Calculations on the TaCl2Br2 + Cl channel of gas-phase TaCl3Br2 dissociation with ωB97M-V//ωB97X-D3(BJ) (remark: not checked against measurements) yield a bond dissociation energy (BDE) at 0 K of 3.47 eV. Calculations on the gas-phase dissociation SiH3(nBu) → SiH2(nBu) + H with r2SCAN-D4//ωB97X-D3(BJ) (remark: not checked against measurements) yield a bond dissociation energy (BDE) at 0 K of 3.75 eV. With r2SCAN-D4//ωB97X-D3(BJ), we obtain for the unimolecular gas-phase decomposition of BH2(AsH3) to BH2 + AsH3 (remark: not checked against measurements; the neutral has a lower form) a bond dissociation energy (BDE) at 0 K of 1.22 eV. Calculations on the gas-phase dissociation MoCpCl(CO)2 → MoCp(CO)2 + Cl with ωB97M-V//ωB97X-D3(BJ) (remark: not checked against measurements; a ground state's spin is unsure) yield a bond dissociation energy (BDE) at 0 K of 3.96 eV. Calculations on the gas-phase dissociation Mo(NtBu)2H2 → Mo(NtBu)2H + H with r2SCAN-D4//ωB97X-D3(BJ) (remark: not checked against measurements) yield a bond dissociation energy (BDE) at 0 K of 3.04 eV. Calculations on the gas-phase dissociation ZnEt2(NH3) → ZnEt(NH3) + C2H5 with B2GP-PLYP-D3(BJ)//ωB97X-D3(BJ) (remark: not checked against measurements) yield a bond dissociation energy (BDE) at 0 K of 2.83 eV. With B2GP-PLYP-D3(BJ)//ωB97X-D3(BJ), we obtain for the HfCl(OH) + Cl channel of gas-phase HfCl2(OH) dissociation (remark: not checked against measurements; the spin-orbit correction may lower a closed shell slightly too much) a bond dissociation energy (BDE) at 0 K of 5.14 eV. Calculations on the gas-phase dissociation Ir(iPr-amd)(CO)2 → Ir(CO)2 + iPr-amd (iPr-amd: N,N'-diisopropylacetamidinato) with ωB97M-V//ωB97X-D3(BJ) (remark: not checked against measurements) yield a bond dissociation energy (BDE) at 0 K of 4.36 eV. Calculations on the unimolecular gas-phase decomposition of Ni(CO)3(N2) to Ni(CO)3 + N2 with r2SCAN-D4//ωB97X-D3(BJ) (remark: not checked against measurements) yield a bond dissociation energy (BDE) at 0 K of 0.49 eV. With r2SCAN-D4//ωB97X-D3(BJ), we obtain for the gas-phase dissociation SbH2(OiPr) → SbH2 + OiPr (remark: not checked against measurements) a bond dissociation energy (BDE) at 0 K of 2.56 eV. Calculations on the gas-phase dissociation GaMe(OH)2 → Ga(OH)2 + CH3 with PBE0-D3(BJ)//ωB97X-D3(BJ) (remark: not checked against measurements) yield a bond dissociation energy (BDE) at 0 K of 3.14 eV. Calculations on the gas-phase dissociation SeMeCl → SeMe + Cl with r2SCAN-D4//ωB97X-D3(BJ) (remark: not checked against measurements) yield a bond dissociation energy (BDE) at 0 K of 2.64 eV. Calculations on the gas-phase dissociation Ta(O)H(OiPr)2 → Ta(O)H(OiPr) + OiPr with ωB97M-V//ωB97X-D3(BJ) (remark: not checked against measurements) yield a bond dissociation energy (BDE) at 0 K of 5.43 eV. Calculations on the gas-phase dissociation AlH3(OMe2) → AlH2(OMe2) + H with CCSD(T)//ωB97X-D3(BJ) (remark: not checked against measurements) yield a bond dissociation energy (BDE) at 0 K of 3.74 eV. With CCSD(T)//ωB97X-D3(BJ), we obtain for the gas-phase dissociation AlMe2(OMe) → AlMe2 + OCH3 (remark: not checked against measurements) a bond dissociation energy (BDE) at 0 K of 5.09 eV. Calculations on the gas-phase dissociation WO2Br → WO2 + Br with CCSD(T)//ωB97X-D3(BJ) (remark: not checked against measurements; some of this molecule's thresholds have a large triples correction) yield a bond dissociation energy (BDE) at 0 K of 4.12 eV.